DFT results

When an O vacancy with added S near the interface of amorphous HfO2 on amorphous In2O3 (0.0 Å into the amorphous HfO2 from interface 1) is calculated with TASK (remark: one site in one model; one charge is only metastable; the glass itself may hold the carrier; the defect moves or rebonds away from this site; includes a wider rearrangement of the stack; an unsure charge correction; its depth differs with its charge; the same calculation in HSE06 missed its lab check), the (+5/+4) charge transition level above the a-In2O3 VBM is -0.28 eV and the (+4/+3) charge transition level above the a-In2O3 VBM is 2.23 eV.